DFT results

With PET-OMAD-S (machine-learned potential), we obtain for V4InC3 [P63/mmc, hexagonal] a lowest optical phonon at the zone centre (negative if imaginary) of 57.36 cm⁻¹.

Calculations on MgZnAl4O8 [F-43m, cubic] with DFT (PBE) yield a lowest optical phonon at the zone centre (negative if imaginary) of 197.8 cm⁻¹.

Calculations on β-InSe with r²SCAN+D3(BJ)-ATM yield a lowest optical phonon at the zone centre (negative if imaginary) of 16.15 cm⁻¹.

Calculations on Li2O [Pn-3m, cubic] with vdW-DF-cx yield a lowest optical phonon at the zone centre (negative if imaginary) of -66.67 cm⁻¹.

With PET-OMat-S (machine-learned potential), we obtain for ordered AlP0.25As0.75 [P3m1, trigonal] a lowest optical phonon at the zone centre (negative if imaginary) of 60.36 cm⁻¹.

Calculations on Fe3Co2Pt7 [P-4m2, tetragonal] with EAM (force field) yield a lowest optical phonon at the zone centre (negative if imaginary) of 63.01 cm⁻¹.

With DFT (PBE), we obtain for ordered GaP0.5Sb0.5 [R3m, rhombohedral] a lowest optical phonon at the zone centre (negative if imaginary) of 56.93 cm⁻¹.

Calculations on PdHf2 [Fm-3m, cubic] (on the lattice of PdAl2) with PET-MAD-S 1.6 (machine-learned potential) yield a lowest optical phonon at the zone centre (negative if imaginary) of 207.4 cm⁻¹.

Calculations on B2 AuZn [Pm-3m] (-3.6% biaxial strain in the (001) plane, other dimensions held) with DFT (PBEsol) yield a lowest optical phonon at the zone centre (negative if imaginary) of 175.6 cm⁻¹.

With DFT (PBEsol), we obtain for ordered In0.5Ga0.5N [P3m1, trigonal] (-0.75% uniaxial strain along [1-100]) a lowest optical phonon at the zone centre (negative if imaginary) of 104.8 cm⁻¹.

Calculations on Ta2Nb2MoC5 [R-3m, rhombohedral] with PET-MAD-S 1.6 (machine-learned potential) yield a lowest optical phonon at the zone centre (negative if imaginary) of 74.52 cm⁻¹.

Calculations on a 2D form of ordered W0.5Mo0.5S2 (+0.75% biaxial strain in its plane) with PET-OMAD-S (machine-learned potential) yield a lowest optical phonon at the zone centre (negative if imaginary) of 140.1 cm⁻¹.